- cubic Ca3Ag8 (space group Im-3m), dilute Mo solute: r²SCAN (remark: it replaces Ag; with a chemical potential of -0.1 eV for the replaced atom) solution energy relative to the elemental solute 2.28 eV
- hexagonal CoNb3S6(10-10) slab (space group P6_322), top layer Nb2S4, then CoNb2S4 and, on the other side, top layer CoNb2S4, then CoNb2S4: r²SCAN average surface energy 1.47 J/m2, mean tensile surface stress τ (in-plane average) -0.2 N/m
- zircon scandium orthovanadate, native vanadium interstitial: HSE (remark: further charges may be stable) (+2/+1) charge transition level above the VBM 2.82 eV, (+2/+1) charge transition level below the CBM 1.42 eV
- tetragonal dihafnium silicide (Hf2Si) (space group I4/mcm), dilute Ag solute: r²SCAN (remark: it replaces Si) dissolution energy at saturation 1.16 eV, volume change ΔV 6.9 Å³ per solute atom
- orthorhombic Tl2AlF5(110) slab (space group Cmcm), top layer a half layer of Tl, then 2 F, from the bulk band edges: HSE E_vac − E_VBM 6.72 eV
- orthorhombic La4NiSi3(011) slab (space group Pmm2), top layer 2 La, then 2 Si: r²SCAN electron work function 2.38 eV
- monoclinic dithallium triselenide (Tl2Se3) (space group C2/c), (001) surface, top layer Se, then Se and Tl, from the bulk band edges: r2SCAN+rVV10 E_vac − E_VBM 5.04 eV
- Ti0.75Zr0.25B2 (space group P6/mmm), random alloy: r²SCAN mixing energy 35.2 meV/atom, ΔH_mix/[x(1 − x)] 0.563 eV per shared site, density 4.94 g cm⁻³, volume in excess of the Vegard's law prediction 0.7 %
- orthorhombic beryllium ammonium phosphate (NH4BePO4) (space group Pna2_1), (110) surface, top layer a half layer of O, then 2 H: r²SCAN height of occupied surface states above the valence-band maximum (VBM) 0.64 eV, empty surface state depth below EC 0.27 eV, tensile surface stress τ averaged over in-plane directions 0.1 N/m
- 2H-moly disulfide, fluorine substituting for sulfur paired with rhenium substituting for molybdenum (F_S–Re_Mo): HSE (remark: the donor level of Re_Mo is probably too deep) binding energy of the complex (> 0 is attractive) for p-type limit, EF = Ev -0.50 eV, binding energy of the complex (> 0 is attractive) for EF = Ev + Eg/2 0.44 eV, binding energy of the complex (> 0 is attractive) for n-type limit, EF = Ec 0.70 eV, binding energy of the complex (> 0 is attractive) for neutral pair from neutral constituents 0.73 eV
- 2H-gallium monophosphide, tin substituting for gallium (Sn_Ga), in the growth regime where the defect forms most readily: r2SCAN with HSE06 band edges formation energy with the Fermi level at midgap 0.57 eV
- α-aluminum(III) oxide (space group R-3c), carbon substituting for aluminum paired with calcium substituting for aluminum (C_Al–Ca_Al): PBE0 (remark: the host may rearrange around C_Al(-2)) binding energy of the complex (> 0 is attractive) for C_Al^-2 + Ca_Al^-1 → (C_Al-Ca_Al)^-3 0.15 eV